According to SCAN+rVV10, a neutral sodium vacancy (V_Na) in NaAcTe₂ in R3̄m, #166 (28-atom cell, chemical potentials of the pure elements) (remark: doubtful: it includes the strain energy of another functional's geometry) has a defect formation energy of 3.22 eV.

According to SevenNet-l3i5 (machine-learned potential), a neutral silicon vacancy (V_Si) (next to 4 Ir and 5 Ni) in IrNi₃Si₂ in Pmc2₁, #26 (24-atom cell, chemical potentials of the pure elements) has a defect formation energy of 2.62 eV.

At the GGA-PBEsol level, Au₃TaSe₃S in R3m, #160 shows a mean electron mass of 0.18 electron masses.

According to HSEsol, NiPdSi in P6̄2m, #189 has a volume of 12.3 Å³ per atom.

At the r²SCAN level, CaZn₂AlSn in F222, #22 shows a bulk modulus of 63 GPa.

According to PET-MAD-S 1.6 (machine-learned potential), RuNi₃InSi₇ in P1, #1 (closely spaced dopants) has an interaction energy of the pair (negative for attraction) of -0.181 eV.

According to GGA-PBEsol, the neutral lanthanum self-interstitial (Laᵢ) in LaZn₂Al₂ in I4/mmm, #139 (25 atoms/cell) has a largest shift of a host atom of 1.667 Å.

According to vdW-DF-cx, a neutral arsenic vacancy (V_As) (site 2 of 7) in In₇AlPAs₇ in Pmm2, #25 (32 atoms/cell) (remark: doubtful) has a net spin moment of the cell of 0.021 μB and a largest spin moment on one atom of 0.003 μB.